Simulation summary

In4HgSeS2 (space group P2/m) was studied in DFT-r2SCAN, where its average distance from S to its 6 nearest neighbors equals 2.859 Å.